Computed values

When a neutral V_N center (site 2 of 4) in ZrTi5N6 in No. 123 (48-atom cell) is calculated with r2SCAN+SOC, the density of states within about 0.4 eV of the Fermi energy is 0.423 states/eV per atom.
When a neutral Mo_W center in WMo2Ru5 in No. 42 (32-atom cell) is calculated with r2SCAN, the density of states within about 0.4 eV of the Fermi energy is 0.811 states/eV per atom.
We ran PBEsol on a Li_Ni center (site 4 of 4) in Fe4Pt3Ni7 in No. 123 (14.3% Li) and found that its density of states within about 0.4 eV of the Fermi energy is 1.145 states/eV per atom, its electron spin polarization in an energy window around EF is -43.73 %, its total spin moment per cell is 15.23 μ_B and its largest local spin magnetic moment μ_spin is 2.736 μ_B.
We ran r2SCAN on a neutral Nb vacancy in Ti2NbPd in P4/mmm (32-atom cell) and found that its density of states within about 0.4 eV of the Fermi energy is 1.039 states/eV per atom.
We ran PBEsol on a neutral V_Pt center (12-fold site) in Pt5SnP in No. 123 (28-atom cell) and found that its density of states within about 0.4 eV of the Fermi energy is 0.337 states/eV per atom.
When a Zn_In center (site 2 of 2) in Sc9In3N2 in No. 164 (1 in 6) is calculated with PBEsol, the density of states within about 0.4 eV of the Fermi energy is 0.749 states/eV per atom.
We ran MS-B86bl on Ca2YAu3 in No. 65 and found that its density of states within about 0.4 eV of the Fermi energy is 0.580 states/eV per atom.
We ran LDA on SnSi6CGe6 in Cm and found that its density of states within about 0.4 eV of the Fermi energy is 0.080 states/eV per atom.
We ran HISS on In3AlN3P in No. 156 and found that its density of states within about 0.4 eV of the Fermi energy is 0.043 states/eV per atom.
When La2Pt4InSi3 in P-4m2 is calculated with HSE06, the density of states within about 0.4 eV of the Fermi energy is 0.407 states/eV per atom.
When Fe2CoNi4 in No. 160 is calculated with AM05, the density of states within about 0.4 eV of the Fermi energy is 1.274 states/eV per atom, the electron spin polarization in an energy window around EF is -45.62 % and the largest local spin magnetic moment μ_spin is 2.383 μ_B.
When a neutral H_i center in Zr2MoCu in No. 225 (32-atom cell) is calculated with r2SCAN, the density of states within about 0.4 eV of the Fermi energy is 0.681 states/eV per atom.
When an In_Ag center in LaPt4Ag in No. 216 (1 in 8) is calculated with BEEF-vdW, the density of states within about 0.4 eV of the Fermi energy is 0.549 states/eV per atom.
When a neutral V_P center (next to 2 Ga and 2 In) in In3GaP2Sb2 in No. 6 (32-atom cell) is calculated with mBEEF, the density of states within about 0.4 eV of the Fermi energy is 0.192 states/eV per atom.
When Mg2Rh5CoB2 in No. 127 is calculated with PBEsol, the density of states within about 0.4 eV of the Fermi energy is 0.565 states/eV per atom, the electron spin polarization in an energy window around EF is -34.55 % and the largest local spin magnetic moment μ_spin is 2.032 μ_B.
When a neutral Si_Ag center in BaMg2AgSi in No. 107 (25-atom cell) is calculated with r2SCAN+SOC, the density of states within about 0.4 eV of the Fermi energy is 0.358 states/eV per atom.
We ran HISS on LuScNi2Ga4 in Amm2 and found that its density of states within about 0.4 eV of the Fermi energy is 0.293 states/eV per atom and its ΔE_mix vs. Cmcm ScNiGa2 and Cmcm LuNiGa2 is 3.940 meV atom⁻¹.
We ran N12 on L21 Co2MnGa and found that its density of states within about 0.4 eV of the Fermi energy is 0.683 states/eV per atom, its electron spin polarization in an energy window around EF is 61.82 % and its largest local spin magnetic moment μ_spin is 2.609 μ_B. Measurements on it find an ordered moment of 3 μB (L21, for Mn).
When CaCoMnGe2 in No. 119 is calculated with PBEsol, the density of states within about 0.4 eV of the Fermi energy is 0.605 states/eV per atom, the electron spin polarization in an energy window around EF is -23.18 % and the largest local spin magnetic moment μ_spin is 2.400 μ_B.
When a Sn_Al center in Ca2MgAl3 in No. 166 (1 in 24) is calculated with HSE06, the density of states within about 0.4 eV of the Fermi energy is 0.447 states/eV per atom.
When a neutral As_Te center (3-fold site) in As10Te3 in No. 166 (52-atom cell) is calculated with r2SCAN+D3(BJ), the density of states within about 0.4 eV of the Fermi energy is 0.150 states/eV per atom.
When W substituting for Ga in Ti2GaN in P63/mmc (1 in 8) is calculated with r2SCAN, the density of states within about 0.4 eV of the Fermi energy is 0.426 states/eV per atom.
When SnSi3 in No. 156 is calculated with r2SCAN+rVV10, the density of states within about 0.4 eV of the Fermi energy is 0.101 states/eV per atom.
When a N_S center (site 2 of 2) in Pt3S2Se2Te2 in No. 156 (1 in 8) is calculated with OFR2, the density of states within about 0.4 eV of the Fermi energy is 0.278 states/eV per atom.